Calculated properties

Q: What does MACE-MPA-0 (machine-learned potential) give for MgSn4Se5 (space group I4/m)?
A: The lowest optical phonon frequency at Γ (imaginary shown as negative) is -53.17 cm^-1.

Q: What does PET-OMAD-S (machine-learned potential) give for Mg2SiGe2 (space group R3m)?
A: The lowest optical phonon frequency at Γ (imaginary shown as negative) is -75.23 cm^-1.

Task: estimate the r2SCAN meta-GGA result for MgHg2Te3 (space group Imm2).
Answer: lowest optical phonon frequency at Γ (imaginary shown as negative) 22.18 cm^-1

Q: What does GGA-PBEsol give for Ca2PtO4 (space group Cmmm)?
A: The lowest optical phonon frequency at Γ (imaginary shown as negative) is 117.1 cm^-1.

Task: estimate the rVV10 result for HfPt2Se3Te3 (space group P3m1).
Answer: lowest optical phonon frequency at Γ (imaginary shown as negative) 22.03 cm^-1

Q: What does GFN1-xTB (tight binding) give for Pt8Sn (space group I4/mmm)?
A: The lowest optical phonon frequency at Γ (imaginary shown as negative) is 74.21 cm^-1.

Task: estimate the SevenNet-l3i5 (machine-learned potential) result for Sc5Hf3O8 (space group R-3m).
Answer: lowest optical phonon frequency at Γ (imaginary shown as negative) -180.1 cm^-1

Q: What does GGA-PBEsol give for Co6IrGe4 (space group P3m1)?
A: The lowest optical phonon frequency at Γ (imaginary shown as negative) is 49.89 cm^-1.

Task: estimate the rVV10 result for C18H10Cl2O2Se2 (space group P21/c).
Answer: lowest optical phonon frequency at Γ (imaginary shown as negative) 24.70 cm^-1

Task: estimate the GGA-PBEsol result for ordered Cs0.5Rb1.5S (space group P-4m2).
Answer: lowest optical phonon frequency at Γ (imaginary shown as negative) 43.85 cm^-1

Q: What does PET-OMat-S (machine-learned potential) give for Ag2Au5 (space group R-3m)?
A: The lowest optical phonon frequency at Γ (imaginary shown as negative) is 18.74 cm^-1.

Task: estimate the PET-OMAD-S+D3(BJ) (machine-learned potential) result for SiBiSe3 (space group R-3).
Answer: lowest optical phonon frequency at Γ (imaginary shown as negative) 31.29 cm^-1

Task: estimate the PET-OMat-S (machine-learned potential) result for ordered In0.5Ga0.5Bi (space group Pmm2) (remark: doubtful: it relaxed to a cell whose proportions differ from the given one's by over 8%).
Answer: lowest optical phonon frequency at Γ (imaginary shown as negative) 28.88 cm^-1

Task: estimate the MACE-MPA-0 (machine-learned potential) result for Ca2NiCd3Ga4 (space group P-4m2).
Answer: lowest optical phonon frequency at Γ (imaginary shown as negative) 28.38 cm^-1

Task: estimate the PET-OMat-S (machine-learned potential) result for Co5CuAl4 (space group P4/mmm).
Answer: lowest optical phonon frequency at Γ (imaginary shown as negative) 100.5 cm^-1

Task: estimate the PET-OMat-S+D3(BJ) (machine-learned potential) result for ordered YIn0.5Al0.5N2 (space group C2/m).
Answer: lowest optical phonon frequency at Γ (imaginary shown as negative) 109.0 cm^-1

Task: estimate the GGA-PBEsol result for RuBi2 (space group Pnnm).
Answer: lowest optical phonon frequency at Γ (imaginary shown as negative) 60.28 cm^-1

Q: What does PET-OMat-S (machine-learned potential) give for Ti3NbCN3 (space group Amm2)?
A: The lowest optical phonon frequency at Γ (imaginary shown as negative) is 150.9 cm^-1.

Task: estimate the MACE-MPA-0+D3(BJ) (machine-learned potential) result for GdInCl6 (space group C2/c).
Answer: lowest optical phonon frequency at Γ (imaginary shown as negative) 26.78 cm^-1

Task: estimate the SevenNet-l3i5 (machine-learned potential) result for LaIrAl (space group P-62m).
Answer: lowest optical phonon frequency at Γ (imaginary shown as negative) 60.12 cm^-1

Q: What does GGA-PBEsol give for NbV2Sb (space group Ama2)?
A: The lowest optical phonon frequency at Γ (imaginary shown as negative) is 110.5 cm^-1.

Q: What does EAM (force field) give for Co2Cu (space group I4/mcm)?
A: The lowest optical phonon frequency at Γ (imaginary shown as negative) is -70.55 cm^-1.

Task: estimate the PET-OMat-S (machine-learned potential) result for Pb3Cu2SSe4 (space group R3m).
Answer: lowest optical phonon frequency at Γ (imaginary shown as negative) -34.07 cm^-1

Task: estimate the GGA-PBEsol result for LiYPo2 (space group R-3m).
Answer: lowest optical phonon frequency at Γ (imaginary shown as negative) 69.68 cm^-1